DFT results

SrMoF$_{6}$ (strontium molybdenum fluoride) (space group I4/m), +1% uniaxial strain along [110]; PBEsol; computed band gap 0.00 eV
CoSn2 (space group Fm-3m), +1% biaxial strain in the (001) plane; HSE06; computed band gap 0.00 eV
HgPSeS<sub>2</sub> (space group C2/m, monoclinic), on the lattice of ZnPSeS2; rVV10; computed band gap 0.48 eV
GaAl2P2Sb (space group I-4m2), +3% biaxial strain in the (001) plane; DD-r²SCANH; computed band gap 1.62 eV
ordered AlP$_{0.25}$As$_{0.75}$ (space group Amm2); optB88-vdW; computed band gap 1.40 eV
AlBrCl$_{5}$Rb (space group P1); DD-r²SCANH; computed band gap 6.33 eV
Cs$_{2}$TlInTe$_{2}$ (cesium thallium indium telluride) (space group Pm); evGW0@r²SCAN; computed band gap 2.02 eV
monoclinic HfO$_{2}$ (space group P2$_{1}$/c), +2.25% shear strain between [001] and [010]; GW (G₀W₀@r²SCAN); computed band gap 5.84 eV [experimental value: unstrained HfO2 (monoclinic, P21/c): band gap = 5.7 eV]